First-principles data

r2SCAN run on GeHf2SiSb2 (space group P-4m2) finished: bulk resistivity at room temperature = 21 μΩ cm
PBEsol run on LuZrGe (space group P4/nmm), on the lattice of ScZrGe finished: bulk resistivity at room temperature = 39 μΩ cm
r2SCAN run on ScTaB4 (space group Immm) finished: bulk resistivity at room temperature = 7 μΩ cm
PBEsol run on PtNiSi2 (space group Pmn21) finished: bulk resistivity at room temperature = 16 μΩ cm
r2SCAN run on ZrMoC (space group P31m) (remark: doubtful) finished: bulk resistivity at room temperature = 109 μΩ cm
r2SCAN run on Rh2Ga2Ge (space group P-3m1) finished: bulk resistivity at room temperature = 34 μΩ cm
r2SCAN run on Sc2AsSe (space group P63/mmc), constrained to the Sc2AsTe lattice finished: bulk resistivity at room temperature = 38 μΩ cm
r2SCAN run on TiWAu (space group P-3m1) finished: bulk resistivity at room temperature = 51 μΩ cm
r2SCAN run on CoNiGeSi (space group Pmn21), constrained to the IrNiGeSi lattice finished: bulk resistivity at room temperature = 36 μΩ cm
r2SCAN run on Pd3Ni3Ge2Si (space group P-62m) finished: bulk resistivity at room temperature = 17 μΩ cm
r2SCAN run on V3WGa2C2 (space group P3m1) finished: bulk resistivity at room temperature = 22 μΩ cm
r2SCAN run on Ru5Rh3 (space group Amm2) finished: bulk resistivity at room temperature = 11 μΩ cm
PBEsol run on SrPd2Ga (space group R-3m) finished: bulk resistivity at room temperature = 12 μΩ cm
r2SCAN run on Zr2TiZn (space group P42/mmc), constrained to the Zr2TiAu lattice finished: bulk resistivity at room temperature = 56 μΩ cm
PBEsol run on AgAl6 (space group C2/m), constrained to the CuAl6 lattice finished: bulk resistivity at room temperature = 5 μΩ cm
r2SCAN run on TaPt2 (space group Immm) finished: bulk resistivity at room temperature = 13 μΩ cm
PBEsol run on ScZrAg4Ga2 (space group P-6m2) finished: bulk resistivity at room temperature = 31 μΩ cm
PBEsol run on LuCu2In (space group Fm-3m), constrained to the LuAu2In lattice finished: bulk resistivity at room temperature = 27 μΩ cm
r2SCAN run on Ir2ZnAl (space group P4/mmm) finished: bulk resistivity at room temperature = 3 μΩ cm
r2SCAN run on La2Cu2Sn (space group Immm) finished: bulk resistivity at room temperature = 62 μΩ cm
r2SCAN run on MgZr3 (space group Pmmn) (remark: doubtful) finished: bulk resistivity at room temperature = 111 μΩ cm
PBEsol run on AgCu3 (space group Pmmm) finished: bulk resistivity at room temperature = 2 μΩ cm
PBEsol run on Mg2HfZrRh4 (space group P4/mmm) finished: bulk resistivity at room temperature = 11 μΩ cm
PBEsol run on Ir4Ga3Ge (space group P4/mmm) finished: bulk resistivity at room temperature = 13 μΩ cm
r2SCAN run on ZrGa2Al (space group P4/mmm) finished: bulk resistivity at room temperature = 14 μΩ cm
r2SCAN run on BaScCu2Ge2 (space group P-3m1), on the lattice of BaYCu2Ge2 finished: bulk resistivity at room temperature = 42 μΩ cm
PBEsol run on LaCuZnGa2 (space group I-4m2) finished: bulk resistivity at room temperature = 17 μΩ cm
PBEsol run on CuAl7 (space group Fm-3m) finished: bulk resistivity at room temperature = 7 μΩ cm
r2SCAN run on ZrNbCSn (space group P-3m1) finished: bulk resistivity at room temperature = 24 μΩ cm
r2SCAN run on Ta2Co (space group I4/mcm) finished: bulk resistivity at room temperature = 48 μΩ cm
r2SCAN run on CdAg6Al (space group P-6m2) finished: bulk resistivity at room temperature = 6 μΩ cm
r2SCAN run on Ta3CN2 (space group P-62m) finished: bulk resistivity at room temperature = 25 μΩ cm